[r²SCAN] Ca1 Ir1 Zn11 (space group C2/m): elastic constant (C44) = 69.4 GPa, elastic constant (C55) = 42.2 GPa, elastic constant (C66) = 25.3 GPa, elastic constant (C15) = -0.9 GPa, elastic constant (C25) = -1.2 GPa, elastic constant (C35) = 8.5 GPa
[r²SCAN] Au1 Pt1 V6 (space group Pm-3): electrons per atom (filled shells, V 3d) = 4.0, band centre from the Fermi level (filled shells, V 3d) = -1.67 eV, electrons per atom (filled shells, Pt 5d) = 8.8, band centre from the Fermi level (filled shells, Pt 5d) = -4.69 eV, electrons per atom (filled shells, Au 5d) = 9.4, band centre from the Fermi level (filled shells, Au 5d) = -6.11 eV
[r²SCAN] La2 Pd1 (space group Pnma): absorption of a small sphere in water (400 to 700 nm) = 22 μm²/μm³, absorption of a small sphere in water (700 to 1350 nm) = 4.7 μm²/μm³
[r2SCAN+rVV10] ordered K0.375Na0.625Cl (space group R-3m): calculated band gap = 5.73 eV
[r2SCAN+rVV10 shifted to the HSE06 gap] Br8 K3 Na1 Tl4 (space group R-3m): onset of direct absorption at 1 per μm = 4.13 eV, calculated onset above band gap = 0.17 eV, onset of direct absorption at 10 per μm = 4.82 eV, direct absorption at 589 nm = 0.00 per μm, efficiency of an ideal solar cell 0.5 μm thick by direct absorption = 0.0 %
[r2SCAN+rVV10] Cl6 Hg1 Pb1 Tl2 (space group R3): calculated least direct gap = 2.75 eV, calculated band gap with spin-orbit coupling = 2.02 eV
[r²SCAN] Ni1 Pt2 (space group I4/mmm): unscreened plasma energy of free electrons = 7.41 eV, least unscreened plasma energy over polarisations = 6.64 eV, plasmonic quality −ε1/ε2 at 633 nm = 0.67, sunlight absorbed by an opaque piece = 25 %, daylight through a 10 nm film = 18 %, mean interband ε2 from 800 to 2500 nm = 46
[r²SCAN] Au5 Ge1 Mg2 (space group Cmmm): plasma frequency = 6.79 eV, rms Fermi velocity = 11.0 ×10⁵ m/s, resistivity times mean free path = 12.1 ×10⁻¹⁶ Ω m², lowest plasma frequency = 6.16 eV, highest plasma frequency = 7.16 eV, resistivity times mean free path along best axis = 10.8 ×10⁻¹⁶ Ω m²
[r²SCAN] Co4 Fe1 (space group R-3m): net magnetic moment = 2.11 μB/atom; vs lab value: Fe0.2Co0.8 (alloy): saturation moment per atom 1.95 μB
[r²SCAN] Ac3 N6 V2 (space group I4/mmm): states at Fermi level with spin-orbit coupling = 0.23 per eV per atom
[r²SCAN] Mn1 N5 Ti4 (space group I4/m): elastic constant (C16) = -6.6 GPa
[r²SCAN] monoclinic lithium metaborate: electron density of states mass = 0.67 m_e, effective density of conduction states at 300 K = 1.4e+19 per cm³, distance to the next conduction band = 0.55 eV, hole mass = 3.4 m_e, hole density of states mass = 5.4 m_e, effective density of valence states at 300 K = 3.1e+20 per cm³
[r2SCAN+rVV10] B1 S1 Se2 Tl3 (space group P21/m): field gradient Vzz (B) = 2.27 ×10²¹ V/m², field gradient's asymmetry (B) = 0.27, quadrupole coupling size (B) = 2.23 MHz, highest NQR line (B) = 1.13 MHz, field gradient Vzz (Se) = 13.9 ×10²¹ V/m², field gradient's asymmetry (Se) = 0.32
[r²SCAN] As1 Se4 Y5 (space group Immm): field gradient Vzz (As) = 1.77 ×10²¹ V/m², field gradient's asymmetry (As) = 0.65, quadrupole coupling size (As) = 13.3 MHz, highest NQR line (As) = 7.11 MHz
[r²SCAN] V6RuRh (space group Cmmm): states at the Fermi level per eV per atom of its element (V 3d) = 0.76, states at the Fermi level per eV per atom of its element (Ru 4d) = 0.31, states at the Fermi level per eV per atom of its element (Rh 4d) = 0.40
[r²SCAN] TiNi6In (space group P4/mmm): shear modulus = 85.7 GPa, Young's modulus = 224 GPa, Poisson ratio = 0.31, density = 8.92 g/cm³, hydrostatic bulk modulus = 192 GPa, universal anisotropy index = 0.94